cubic niobium monophosphide (No. 225) by DFT (PBEsol) -> heat of formation -0.7 eV/atom
tetragonal Mn₆PbGaC₂ (No. 123) by revPBE (remark: doubtful: it includes the strain energy of another functional's geometry) -> heat of formation 0.1 eV/atom
monoclinic WTi₃O₈ (No. 12) by DFT (LDA) (remark: doubtful) -> heat of formation -3.2 eV/atom
monoclinic Pb₄S₃Se (No. 13) by optB86b-vdW (remark: doubtful: it includes the strain energy of another functional's geometry) -> heat of formation -0.6 eV/atom
orthorhombic BaSrZr₂O₆ (No. 25) by DFT (r2SCAN) -> heat of formation -3.6 eV/atom
trigonal MgZnNF (No. 156) by SevenNet-0 (machine-learned potential) -> heat of formation -1.1 eV/atom
hexagonal KSnAs (No. 194) by DFT (PBEsol) -> heat of formation -0.2 eV/atom
Nb3W3C5 (Cm) by PET-OMat-S (machine-learned potential) -> heat of formation -0.2 eV/atom
monoclinic In₂GeSiO₇ (No. 8) by SevenNet-0 (machine-learned potential) -> heat of formation -2.0 eV/atom
trigonal Sc₂Ge₂Se₅ (No. 164) by revPBE (remark: doubtful: it includes the strain energy of another functional's geometry) -> heat of formation -0.9 eV/atom
tetragonal GeCS₄ (No. 82) by MACE-MPA-0 (machine-learned potential) -> heat of formation 0.1 eV/atom
monoclinic GeSn₂N₄ (No. 6) by PET-OMat-S (machine-learned potential) -> heat of formation 0.2 eV/atom
rhombohedral Na₂TaAsO₆ (No. 148) by DFT (PBE) -> heat of formation -2.0 eV/atom
Ba2HfZrO6 (P4/mmm) by PBE+D3(BJ)-ATM -> heat of formation -3.4 eV/atom
trigonal CoIr₂Si₆ (No. 164) by DFT (PBE) -> heat of formation -0.5 eV/atom
rhombohedral BeGeBi₂ (No. 160) by DFT (PBEsol) -> heat of formation 0.3 eV/atom
hexagonal HfSiC₂ (No. 186) by DFT (PBEsol) -> heat of formation -0.1 eV/atom
orthorhombic In₂GaAs₃ (No. 44) by SevenNet-0 (machine-learned potential) -> heat of formation -0.3 eV/atom
Ti2Nb (P-3m1) by DFT (PBE) -> heat of formation 0.1 eV/atom
tetragonal MgLa₂Ge₂ (No. 127) by LAK (remark: doubtful: it includes the strain energy of another functional's geometry) -> heat of formation -0.8 eV/atom
monoclinic Hg₄TeSeS₂ (No. 8) by PW91 (remark: doubtful: it includes the strain energy of another functional's geometry) -> heat of formation -0.2 eV/atom
monoclinic ZrHf₃O₈ (No. 10) by TPSS (remark: doubtful: it includes the strain energy of another functional's geometry) -> heat of formation -3.5 eV/atom
tetragonal La₂Co₂O₃Se₂ (No. 139), FM ordering by DFT (PBEsol) -> heat of formation -1.9 eV/atom
1T-SnSSe by DFT (PBEsol) (remark: doubtful: it includes the strain energy of another functional's geometry) -> heat of formation -0.4 eV/atom